Calculated properties

| formula | symmetry | functional | atomisation energy per atom [eV per atom] | experimental value |
|---|---|---|---|---|
| CClN | I4mm | AFQMC | 4.233 | - |
| antifluorite potassium monoxide | - | AFQMC | 2.662 | cohesive energy = 791 kJ/mol (atomization energy of the solid, per formula unit) |